Calculated properties

compound & symmetry & system & method & remark & result \\
\hline
rhombohedral Al₂BiTiO₆ & R3 & on the lattice of TiBiFe2O6 & WC & - & density of states within about 0.2 eV of the Fermi level 0.541 states/eV per atom; spin polarisation near the Fermi level 99.93 %; largest spin moment on one atom 0.652 μB \\
orthorhombic ordered Hf₀.₅Ti₀.₅Ge & Amm2 & - & PBEsol & - & density of states within about 0.2 eV of the Fermi level 0.458 states/eV per atom; mean Fermi velocity 3.865 10⁵ m/s \\
FeSb & P63/mmc & - & PBE & - & density of states within about 0.2 eV of the Fermi level 0.982 states/eV per atom; mean Fermi velocity 2.925 10⁵ m/s; spin polarisation near the Fermi level -44.96 %; largest spin moment on one atom 1.415 μB; Drude plasma energy (mean over directions) 4.715 eV; Drude plasma energy (in the basal plane) 5.008 eV \\
tetragonal SnRuCa₂O₆ & I4/m & - & PBE & not the ground state & density of states within about 0.2 eV of the Fermi level 0.411 states/eV per atom; spin polarisation near the Fermi level -99.98 %; largest spin moment on one atom 1.435 μB \\
TiMoN2 & P-6m2 & +1.5% uniaxial strain along [0001], other dimensions held & PBE & - & density of states within about 0.2 eV of the Fermi level 0.459 states/eV per atom; energy relative to the unstrained cell 4.573 meV/atom; uniaxial stress, positive in tension 10.04 GPa \\
NbMoN2 & P-3m1 & +3% biaxial strain in the (0001) plane & PBEsol & - & density of states within about 0.2 eV of the Fermi level 0.488 states/eV per atom; energy relative to the unstrained cell 36.47 meV/atom; mean in-plane stress, positive in tension 18.91 GPa \\
HfTiV2Si4 & Pm & - & r²SCAN & - & density of states within about 0.2 eV of the Fermi level 0.573 states/eV per atom \\
tetragonal CSi₃ & P-4m2 & - & LDA & - & density of states within about 0.2 eV of the Fermi level 0.128 states/eV per atom \\
tetragonal CuS & P4₂/mmc & - & revPBE & - & density of states within about 0.2 eV of the Fermi level 0.385 states/eV per atom; mean Fermi velocity 6.309 10⁵ m/s \\
rock-salt LaP & Fm-3m & -3% biaxial strain in the (001) plane & r²SCAN & doubtful & density of states within about 0.2 eV of the Fermi level 0.085 states/eV per atom \\
monoclinic Mo₃TiC₄ & C2/m & +1% biaxial strain in the (001) plane & WC & - & density of states within about 0.2 eV of the Fermi level 0.435 states/eV per atom \\
trigonal SbBP₂ & P-3m1 & - & LDA & - & density of states within about 0.2 eV of the Fermi level 0.277 states/eV per atom \\
monoclinic Ti₂ZrTaN₄ & C2/m & - & AM05 & - & density of states within about 0.2 eV of the Fermi level 0.411 states/eV per atom \\
A15 Mo3Si & Pm-3n & - & PBEsol & - & density of states within about 0.2 eV of the Fermi level 0.490 states/eV per atom \\
NbCrS₄ & - & ultrathin sheet & PBE & - & density of states within about 0.2 eV of the Fermi level 0.360 states/eV per atom; largest spin moment on one atom 0.862 μB \\
SnCuO₂ & - & ultrathin sheet & PW91 & doubtful & density of states within about 0.2 eV of the Fermi level 0.229 states/eV per atom \\
hexagonal WSi₂ & P6/mmm & - & WC & - & density of states within about 0.2 eV of the Fermi level 0.429 states/eV per atom; mean Fermi velocity 7.931 10⁵ m/s; energy relative to the P6222 structure 614.5 meV/atom \\
CoGa & Pm-3m & on the lattice of CoFe & PBE & - & density of states within about 0.2 eV of the Fermi level 0.506 states/eV per atom; mean Fermi velocity 2.967 10⁵ m/s; largest spin moment on one atom 0.000 μB \\
orthorhombic Ti₃TaSi₄ & Pmmm & -1.6% uniaxial strain along [100] & LDA & - & density of states within about 0.2 eV of the Fermi level 0.553 states/eV per atom; energy relative to the unstrained cell 1.746 meV/atom; uniaxial stress, positive in tension -2.680 GPa \\
Sb2AlAs3 & I-4m2 & on the lattice of In2AlAs3 & LDA & - & density of states within about 0.2 eV of the Fermi level 0.405 states/eV per atom \\
cubic InMn₃C & Pm-3m & - & PBEsol & - & density of states within about 0.2 eV of the Fermi level 0.875 states/eV per atom; spin polarisation near the Fermi level -35.79 %; shear modulus (Hill average) 120.5 GPa; Young's modulus (Hill average) 303.8 GPa; elastic constant C11 404.5 GPa; elastic constant C12 115.5 GPa \\
NbSe2 & - & sheet, +0.5% biaxial strain in its plane & PBEsol & - & density of states within about 0.2 eV of the Fermi level 0.894 states/eV per atom; energy relative to the unstrained cell 0.404 meV/atom; mean in-plane stress, positive in tension 0.629 N/m \\
Mg3Al & Pm-3m & - & PBEsol & - & density of states within about 0.2 eV of the Fermi level 0.403 states/eV per atom; mean Fermi velocity 10.24 10⁵ m/s; shear modulus (Hill average) 25.09 GPa; Young's modulus (Hill average) 63.78 GPa; elastic constant C11 74.12 GPa; elastic constant C12 32.59 GPa \\
D023 Al₃Hf & - & - & PBEsol & - & density of states within about 0.2 eV of the Fermi level 0.282 states/eV per atom \\
orthorhombic RuGeO₄ & Cmmm & - & revPBE & - & density of states within about 0.2 eV of the Fermi level 0.534 states/eV per atom \\
tetragonal AlZr & P4/mmm & -1.6% uniaxial strain along [001] & r²SCAN & - & density of states within about 0.2 eV of the Fermi level 0.686 states/eV per atom; mean Fermi velocity 5.207 10⁵ m/s; energy relative to the unstrained cell 1.533 meV/atom; uniaxial stress, positive in tension -1.810 GPa \\
cubic CuCdPdEu & F-43m & - & LDA (VWN) & doubtful & density of states within about 0.2 eV of the Fermi level 1.126 states/eV per atom; spin polarisation near the Fermi level 67.09 % \\
tetragonal MoTiK₂O₆ & P4/mmm & at 5 GPa & SCAN & - & density of states within about 0.2 eV of the Fermi level 0.091 states/eV per atom \\
CuGe3Te4 & Cmmm & at 2 GPa & PBE & - & density of states within about 0.2 eV of the Fermi level 0.400 states/eV per atom \\
rhombohedral TaTiC₂ & R-3m & +2% uniaxial strain along [0001], other dimensions held & PBE & - & density of states within about 0.2 eV of the Fermi level 0.304 states/eV per atom; mean Fermi velocity 6.707 10⁵ m/s \\
trigonal ScYTi₂O₆ & P3m1 & at 6 GPa & PBEsol & - & density of states within about 0.2 eV of the Fermi level 0.431 states/eV per atom; spin polarisation near the Fermi level 85.56 %; largest spin moment on one atom 0.662 μB \\
rhombohedral AuSbTe₂ & R3m & -1.5% biaxial strain in the (0001) plane, other dimensions held & LDA & - & density of states within about 0.2 eV of the Fermi level 0.537 states/eV per atom; mean Fermi velocity 9.147 10⁵ m/s \\